Simulation summary

Task: estimate the HSE06 on r²SCAN geometries result for an O atom (bonded to 4 Zn; 3.89 Å from the defect) at interstitial H (charge -1; as a hydroxyl; nearest metals Zn at 2.4 Å, Zn at 2.5 Å, Zn at 2.5 Å, Zn at 2.8 Å and Zn at 3.1 Å) in amorphous Ga-Zn oxide (Ga:Zn = 1:5) (remark: such values missed their lab check; a learned potential made the glass; it may ionize in a larger cell; metals trap two of the electrons, and in HSE06 such forms are almost never as stable as charge +1).
Answer: ¹⁷O NMR quadrupolar coupling parameter C_Q -1.75 MHz

Task: estimate the r²SCAN result for an O atom (bonded to 2 Ga and 2 Zn at 1.87 to 2.33 Å) in amorphous indium gallium zinc oxide with an atomic ratio of In:Ga:Zn = 1:3:6 (defect-free quenched configuration #6) (remark: such values missed their lab check; a learned potential made the glass).
Answer: ¹⁷O NMR quadrupolar coupling parameter C_Q -3.04 MHz and electric field gradient asymmetry parameter 0.82

Task: estimate the LAK on r²SCAN geometries result for an O atom (bonded to 2 In, 1 Ga and 1 Zn; 2.52 Å from the defect) at interstitial H (charge -1; as H on metal; nearest metals In at 1.9 Å, In at 2.2 Å, Ga at 2.9 Å, Zn at 2.9 Å and In at 3.1 Å) in amorphous In-Ga-Zn oxide (In:Ga:Zn = 10:1:1) (remark: such values missed their lab check; a learned potential made the glass; usually not the lowest form at this charge).
Answer: ¹⁷O NMR quadrupolar coupling parameter C_Q 2.67 MHz

Q: What does HSE06 on r²SCAN geometries give for an O atom (bonded to 1 In and 2 Ga; 3.28 Å from the defect) at interstitial H (charge +1; as a hydroxyl; nearest metals Ga at 2.3 Å, Ga at 2.5 Å, Ga at 2.6 Å, In at 2.8 Å and In at 2.9 Å) in amorphous In-Ga oxide (In:Ga = 1:2) (remark: such values missed their lab check; a learned potential made the glass)?
A: The ¹⁷O NMR quadrupolar coupling parameter C_Q is 5.22 MHz.

Task: estimate the HSE06 on r²SCAN geometries result for an O atom (bonded to 4 In at 2.11 to 2.26 Å) in amorphous ternary oxide containing indium and gallium in a mole ratio of 2 to 1 (defect-free quenched configuration #6) (remark: such values missed their lab check; a learned potential made the glass).
Answer: ¹⁷O NMR quadrupolar coupling parameter C_Q 1.57 MHz

Task: estimate the LAK on r²SCAN geometries result for an O atom (bonded to 2 In and 2 Zn; 2.36 Å from the defect) at an O vacancy with one H 2.7 Å away (charge -1; as H on metal; the missing O was bonded to 4 In; the metals nearest to the vacant site are In at 1.9 Å, In at 2.3 Å, In at 2.6 Å, In at 2.7 Å and In at 2.8 Å) in amorphous In-Ga-Zn oxide (In:Ga:Zn = 3:1:1) (remark: such values missed their lab check; a learned potential made the glass; it may ionize in a larger cell; metals trap two of the electrons, and in HSE06 such forms are almost never as stable as charge +1; the sign means little, as η is near 1).
Answer: ¹⁷O NMR quadrupolar coupling parameter C_Q -1.89 MHz

Task: estimate the HSE06 on r²SCAN geometries result for an O atom (bonded to 3 Ga; 3.70 Å from the defect) at interstitial H (charge +1; as a hydroxyl; nearest metals Ga at 2.4 Å, Ga at 2.5 Å, Ga at 2.5 Å, Zn at 3.0 Å and Ga at 3.1 Å) in amorphous ternary oxide containing gallium and zinc in a mole ratio of 5 to 1 (remark: such values missed their lab check; a learned potential made the glass).
Answer: ¹⁷O NMR quadrupolar coupling parameter C_Q 6.19 MHz

Task: estimate the HSE06 on r²SCAN geometries result for an O atom (of a hydroxyl; neighbours In at 2.24 Å (which has 6 O), In at 2.30 Å (6 O), In at 2.32 Å (5 O); H at 0.973 Å; 0.97 Å from the defect) at interstitial H (charge -1; as a hydroxyl; nearest metals In at 2.6 Å, In at 3.0 Å, In at 3.0 Å, In at 3.3 Å and In at 3.3 Å) in amorphous ternary oxide containing indium and zinc in a mole ratio of 5 to 1 (remark: such values missed their lab check; a learned potential made the glass; the structure isn't a minimum in HSE06; it may ionize in a larger cell; metals trap two of the electrons, and in HSE06 such forms are almost never as stable as charge +1; includes a lasting rearrangement of the glass).
Answer: ¹⁷O NMR quadrupolar coupling parameter C_Q -6.81 MHz and electric field gradient asymmetry parameter 0.23

Q: What does HSE06 on r²SCAN geometries give for an O atom (bonded to 2 In and 1 Ga at 1.81 to 2.17 Å) (the lower in coupling of 2 such) in amorphous In-Ga oxide (In:Ga = 1:1) (defect-free, quenched sample 7) (remark: such values missed their lab check; a learned potential made the glass)?
A: The ¹⁷O NMR quadrupolar coupling parameter C_Q is 4.68 MHz.

Q: What does LAK on r²SCAN geometries give for an O atom (bonded to 1 Ga and 2 Zn; 2.80 Å from the defect) at an O vacancy holding two H (charge +2; as one H on metal and a hydroxyl; the missing O was bonded to 2 Ga and 1 Zn; nearest metals Ga at 1.8 Å, Zn at 2.2 Å, Ga at 2.9 Å, Zn at 3.1 Å and Ga at 3.2 Å) in amorphous Ga-Zn oxide (Ga:Zn = 1:1) (remark: such values missed their lab check; a learned potential made the glass)?
A: The ¹⁷O NMR quadrupolar coupling parameter C_Q is 4.42 MHz.

Task: estimate the LAK on r²SCAN geometries result for an O atom (bonded to 1 In and 2 Zn; to 2 In and 2 Zn without the defect; 3.73 Å from the defect) at interstitial H (charge +1; as a hydroxyl; nearest metals In at 2.6 Å, In at 2.6 Å, Zn at 2.7 Å, Zn at 2.7 Å and In at 3.0 Å) in amorphous indium gallium zinc oxide with an atomic ratio of In:Ga:Zn = 5:1:6 (remark: such values missed their lab check; a learned potential made the glass).
Answer: ¹⁷O NMR quadrupolar coupling parameter C_Q 5.62 MHz

Q: What does r²SCAN give for an O atom (bonded to 3 In and 1 Zn; to 4 In without the defect; 2.92 Å from the defect) at an O vacancy holding two H (charge 0; as two H on metals; the missing O was bonded to 4 In; nearest metals In at 1.9 Å, In at 2.1 Å, In at 2.4 Å, In at 2.6 Å and In at 3.4 Å) in amorphous ternary oxide containing indium and zinc in a mole ratio of 2 to 1 (remark: such values missed their lab check; a learned potential made the glass)?
A: The ¹⁷O NMR quadrupolar coupling parameter C_Q is -2.46 MHz and the electric field gradient asymmetry parameter is 0.25.

Q: What does LAK on r²SCAN geometries give for an O atom (neighbours Zn at 1.96 Å (which has 5 O), Zn at 1.99 Å (3 O), Zn at 2.00 Å (3 O), Zn at 2.00 Å (4 O); 2.54 Å from the defect) at an O vacancy holding one H (charge -1; as H on metal; the missing O was bonded to 2 Ga and 1 Zn; nearest metals Ga at 1.5 Å, Ga at 1.7 Å, Zn at 2.1 Å, Zn at 3.2 Å and Zn at 3.4 Å) in amorphous indium gallium zinc oxide with an atomic ratio of In:Ga:Zn = 1:1:2 (remark: such values missed their lab check; a learned potential made the glass; metals trap two of the electrons, and in HSE06 such forms are almost never as stable as charge +1)?
A: The ¹⁷O NMR quadrupolar coupling parameter C_Q is -1.07 MHz and the electric field gradient asymmetry parameter is 0.50.

Task: estimate the HSE06 on r²SCAN geometries result for an O atom (bonded to 3 In at 2.08 to 2.15 Å) in amorphous indium gallium zinc oxide with an atomic ratio of In:Ga:Zn = 1:2:1 (defect-free quenched configuration #6) (remark: such values missed their lab check; a learned potential made the glass).
Answer: ¹⁷O NMR quadrupolar coupling parameter C_Q 4.75 MHz

Task: estimate the HSE06 on r²SCAN geometries result for an O atom (bonded to 2 In and 1 Ga; 2.57 Å from the defect) (the lower in coupling of 2 such) at interstitial H (charge +1; as a hydroxyl; nearest metals In at 2.7 Å, In at 2.7 Å, In at 2.8 Å, Ga at 3.1 Å and In at 3.5 Å) in amorphous In-Ga oxide (In:Ga = 3:1) (remark: such values missed their lab check; a learned potential made the glass).
Answer: ¹⁷O NMR quadrupolar coupling parameter C_Q 4.00 MHz

Q: What does LAK on r²SCAN geometries give for an O atom (bonded to 2 Ga and 1 Zn; 2.28 Å from the defect) at an O vacancy with one H 2.4 Å away (charge -1; as H on metal; the missing O was bonded to 2 Ga and 1 Zn; the metals nearest to the vacant site are Zn at 1.4 Å, Ga at 1.4 Å, Ga at 2.0 Å, Zn at 3.4 Å and Zn at 3.7 Å) in amorphous InGaZnO4 (cooled at 3 K/ps) (remark: such values missed their lab check; a learned potential made the glass; it may ionize in a larger cell; metals trap two of the electrons, and in HSE06 such forms are almost never as stable as charge +1)?
A: The ¹⁷O NMR quadrupolar coupling parameter C_Q is -6.12 MHz.